Task: estimate the PBEsol ΔSCF on r2SCAN+rVV10 geometries result for a surface Ge atom (bonded to 3 Ge, and to Ti of the adsorbate; 0.3 Å below the adsorbate-free surface's top heavy atom) beside intact adsorbed Ti(NMe2)4 on adsorbate-free Ge(100) with buckled Ge-Ge dimers in a p(2×2) arrangement (adsorbate coverage of 0.78 per nm²) (remark: its lab check passed, but had no case like this; a 3p hole stands in for the 3d one).
Answer: Ge 3d5/2 binding energy (referenced to the vacuum level of the adsorbate-free surface, calibrated to one measured line) 33.30 eV and Ge 3d5/2 chemical shift referenced to the substrate's own Ge 3d5/2 line -0.53 eV